Simulation summary

hybrid DFT (HSE06) gives an O vacancy near the interface of SiO2 on both polar faces of 4H-SiC (5.0 Å into the amorphous SiO2 from interface 1, the Si face (0001) of 4H-SiC against SiO2, site bonded to 2 Si) (remark: one site in one model; a metastable level; this method missed its lab check) a (+2/+1) charge transition level above the VBM of 4H-SiC of 0.58 eV, an energy of the 4H-SiC CBM above the +2/+1 transition level of 2.56 eV, a trap energy ET − EV for the +2/+1 transition, with respect to the a-SiO2 valence band of 2.94 eV and a (+2/+1) charge transition level below the CBM of amorphous SiO2 of 4.53 eV.